In2GeS in I-42d by r2SCAN => heat of formation -0.34 eV per atom
Ca2PbBr6 in P-31m, #162 by PBEsol+D3 (remark: doubtful: it includes the strain energy of another functional's geometry) => heat of formation -1.88 eV per atom
TaMoRh8 in Cmmm, #65 by r2SCAN => heat of formation -0.15 eV per atom
Sc2CuGe2 in C2/m by r2SCAN => heat of formation -0.75 eV per atom
Ba3In2Bi3Sb in Cm, #8 by PBEsol => heat of formation -0.69 eV per atom
Sc2BiSbO8 in Cmmm, #65 by HSE06 => heat of formation -2.20 eV per atom
GeSi7C7Sn in R3m by PBEsol => heat of formation 0.09 eV per atom
BaVNiAs2 in I-4m2, #119 by MACE-MPA-0 (machine-learned potential) => heat of formation -0.71 eV per atom
Hf3ZrCo4Ni4In4 in P-43m, #215 by SevenNet-l3i5 (machine-learned potential) => heat of formation -0.37 eV per atom
In6Te3SeS4 in P1, #1 by PET-OMat-S (machine-learned potential) => heat of formation -0.40 eV per atom
CuNbO3 in P-1 by PBEsol => heat of formation -1.94 eV per atom
Cu2HfS3 in P21/m by r2SCAN+D3(BJ) => heat of formation -1.07 eV per atom